Calculated properties

- SiWO$_5$ (Pm, #6): GGA-PBEsol average volume per atom 13.5 Å3/atom
- Ta5Nb5Ge6 (Cm), +3.6% shear strain between [010] and [100]: GGA-PBEsol electronic density of states near the Fermi level (within about 0.4 eV) 0.401 states/eV per atom, E(ε) − E(0) 9.317 meV per atom, shear stress τ 5.024 GPa
- B$_2$S$_2$Te (I4$_1$md, #109), external pressure of 4.5 GPa: GGA-PBEsol directional harmonic mean hole mass ⟨1/m$_h$*⟩⁻¹ 0.406 m_e
- CdGeO$_2$ (P4mm, #99): r²SCAN+rVV10 directional harmonic mean hole mass ⟨1/m$_h$*⟩⁻¹ 0.955 m_e
- TiPtMgO$_4$ (Imma, #74): rSCAN (remark: doubtful: it includes the strain energy of another functional's geometry) E$_f$ -2.24 eV atom⁻¹
- ordered W$_{0.5}$Mo$_{0.5}$N (P6$_3$/mmc, #194), +0.8% biaxial strain parallel to (0001): GGA-PBE computed band gap E$_g$ 0.00 eV
- CuSiSb2 (P4/mmm), at 4 GPa: GGA-PBEsol (remark: doubtful) average v$_F$ 10.23 10⁵ m/s
- Zn$_5$CdO$_6$ (Cm, #8), -4.5% biaxial strain parallel to (010): HSE06@PBE computed minimum direct band gap 2.071 eV
- ordered In$_{0.5}$AlGa$_{0.5}$S$_3$ (R3, #146), +3.6% biaxial strain parallel to (11$\bar{2}$0): PET-MAD-S 1.6+D3(BJ) (machine-learned potential) average volume per atom 19.2 Å3/atom
- Ti3VO8 (P-4m2), +3% uniaxial strain along [001], other dimensions held: GGA-PBE magnetic moment per atom 0.08 μB/atom
- ordered AlAs$_{0.5}$Sb$_{0.5}$ (P3m1, #156): GGA-PBEsol K$_0$ 61 GPa
- Nb$_5$TaN$_6$ (Imm2, #44): SevenNet-0 (machine-learned potential) average volume per atom 11.1 Å3/atom
- HgCs$_4$P$_2$ (R$\bar{3}$m, #166): GGA-PBEsol (remark: doubtful) average high-frequency dielectric constant 5.532, n$_∞$ (orientational average) 2.352
- AlGa$_2$PAs$_2$ (P3m1, #156), +1.5% biaxial strain parallel to (11$\bar{2}$0): LDA effective mass of electrons 0.06 m_e
- Pb$_4$Pt (P4/nbm, #125): SCAN (remark: doubtful: the k-mesh, or the interpolation on it, may be too coarse) electronic density of states near the Fermi level (within about 0.2 eV) 0.460 states/eV per atom
- ordered Al$_{0.5}$Ga$_{0.5}$P (P$\bar{4}$m2, #115): PET-OMAD-S+D3(BJ) (machine-learned potential) E$_f$ -0.44 eV atom⁻¹